Y6Ir5Al7 [P6_3/mcm, no. 193] / r2SCAN meta-GGA / CIELAB lightness L* 77 / CIE a* -1 / color parameter b* 6 / CIELAB chroma C* 7
Nb4Ir5Zn [P4/mmm, no. 123] / r2SCAN meta-GGA / average Bader volume per Nb atom 12.5 Å³ / average Bader volume per Ir atom 18.8 Å³ / average Bader volume per Zn atom 10.0 Å³
PbSiF6 [R-3m] / r2SCAN meta-GGA / computed dE_g^dir/d ln V -2.57 eV / bulk modulus 72.9 GPa
CaCoSn [P4/nmm, no. 129] / r²SCAN+rVV10 / bulk modulus B_0 55 GPa
ZrCu2Al2 [I4/mmm] / r2SCAN meta-GGA / ε_1 at 633 nm 0.36 / imaginary part of the dielectric function at 633 nm 22
NiP2O7 [P-1, no. 2] / r²SCAN+U shifted to the HSE06 gap / computed onset–gap separation (E_onset − E_gap) 0.14 eV / energy at which direct absorption first reaches 10 per micrometre 2.32 eV / optical absorption coefficient for vertical transitions at a wavelength of 589 nm 0.31 per μm / ideal solar cell efficiency for a 0.5 μm thick absorber with direct absorption only 18.6 %
Mg2Cu2In [P4/mbm] / r2SCAN meta-GGA / reflectance at a wavelength of 450 nm 81 % / reflectance at a wavelength of 550 nm 84 % / reflectance at a wavelength of 633 nm 85 % / reflectance at a wavelength of 650 nm 84 %
TlPbNpCl6 [P-31c] / r²SCAN+U / onset of opposite-spin states below the top of the valence band 1.39 eV / E_CBM(opposite spin) − E_CBM 0.42 eV
CaRhSi3 [I4mm, no. 107] / r2SCAN meta-GGA / bulk modulus B_0 111 GPa
Sr2LaSi6 [P6/mmm] / r2SCAN meta-GGA / density of states at the Fermi energy 0.53 per eV per atom
Ba2PuS6 [P4_2/nmc, no. 137] / r²SCAN+rVV10 / ab-plane hole mass 1.1 m_0 / m_h* (∥ c) 40 m_0
TiNi4Zn [F-43m] / r2SCAN meta-GGA / average QTAIM charge of Ti 1.50 e / average QTAIM charge of Ni -0.42 e / average QTAIM charge of Zn 0.20 e
La2Pd4Ge3Si [P-4m2, no. 115] / r2SCAN meta-GGA / density of states at the Fermi energy 0.52 per eV per atom
CaY2CuAu2In3 [Amm2, no. 38] / r2SCAN meta-GGA / volume 22.3 Å^3/atom
UOIBr2 [C2/m, no. 12] / r²SCAN+rVV10 / electron effective mass along b 7.9 m_0
LiAgPtCl6 [P-31c, no. 163] / r2SCAN meta-GGA / zz component of the Cl electric-field-gradient tensor in its principal axis system 27.1 ×10²¹ V/m² / Cl-site field-gradient asymmetry parameter 0.32 / abs(C_Q) for Cl 53.6 MHz / max. NQR freq. (Cl) 27.3 MHz
LiGa(NH2)4 [P21] / r²SCAN+rVV10 shifted to the HSE06 gap / refractive index (589 nm, 7° from c) 1.63 / refractive index for 589 nm light polarised parallel to the b-axis 1.65 / RI at 589 nm (almost normal to the bc plane) 1.66
La3PdPt2 [R-3c] / r2SCAN meta-GGA / zz component of the La electric-field-gradient tensor in its principal axis system 14.1 ×10²¹ V/m² / La-site field-gradient asymmetry parameter 0.14 / abs(C_Q) for La 70.3 MHz / max. NQR freq. (La) 15.0 MHz / zz component of the Pd electric-field-gradient tensor in its principal axis system -17.3 ×10²¹ V/m² / Pd-site field-gradient asymmetry parameter 0.00
C6H8B2O4 [P-1] / r²SCAN+rVV10 / density of states effective mass for electrons 1.4 m_0 / conduction band effective density of states N_c at 300 K 4e+19 cm⁻³ / CB1–CB2 separation 1.68 eV / hole effective mass m_p* 1.7 m_0 / hole DOS effective mass 3.2 m_0 / VB effective density of states at 300 K 1.4e+20 cm⁻³
K3ZnNi2F9 [P4/mmm, no. 123] / r²SCAN+U / K 3p PDOS per atom integrated over occupied states 6.0 / centre of gravity of the occupied K 3p states with respect to the top of the valence band -10.79 eV / Zn 3d PDOS per atom integrated over occupied states 10 / centre of gravity of the occupied Zn 3d states with respect to the top of the valence band -3.36 eV / Ni 3d PDOS per atom integrated over occupied states 8.1 / centre of gravity of the occupied Ni 3d states with respect to the top of the valence band -1.82 eV
Fr2KLaBr6 [Fm-3m, no. 225] / HSE06 hybrid DFT / computed energy gap 5.30 eV
V2Sn [I4/mmm, no. 139] / r2SCAN meta-GGA / band gap pressure coefficient -21.8 meV/GPa / computed volumetric deformation potential of the energy gap 2.49 eV / computed dE_g^dir/d ln V 2.37 eV / d(log moment)/d(log volume) 1.91 / bulk modulus 114 GPa
Ba2CuF6 [C2/m] / r²SCAN shifted to the HSE06 gap / long-wavelength refractive index 1.55 / high-frequency dielectric constant ε_∞ 2.41 / real part of the complex refractive index at 589 nm 1.56 / optical anisotropy Δn in the long-wavelength limit 0.022 / birefringence at 589 nm 0.023 / Abbe no. 96
Rb6VCl8 [Fm-3m, no. 225] / r²SCAN+U+rVV10 / saturation magnetic polarisation J_s 0.066 T